Simulation summary

| formula | symmetry | functional | remark | net magnetic moment [μB/atom] |
|---|---|---|---|---|
| ordered MgSnSb1.875As0.125 | C2 | HSEsol | - | 0.0 |
| RbCuF5 | P4/mmm | r²SCAN | - | 0.0 |
| Sc2MnNi3 | P63/mmc | r²SCAN | - | 0.6 |
| Li4Mg | R-3m | r2SCAN+rVV10 | - | 0.0 |
| GdPaAs2 | P4/mmm | r²SCAN | - | 0.0 |
| Mo2CrB2 | P4/mbm | r²SCAN | - | 0.0 |
| NdPt3Al2 | P6/mmm | r²SCAN | 4f moments left out | 0.0 |
| CuMg26Se27 | Fm-3m | B3LYP | the magnetic order is undecided | 0.0 |
| Cs12KAu4 | Im-3 | r²SCAN | - | 0.0 |
| AgZn2InTe4 | I-4 | HSE | - | 0.0 |
| ScIn3S6 | R3 | r2SCANh | - | 0.0 |
| calcium gallate | Fd-3m | r2SCAN+rVV10 | - | 0.0 |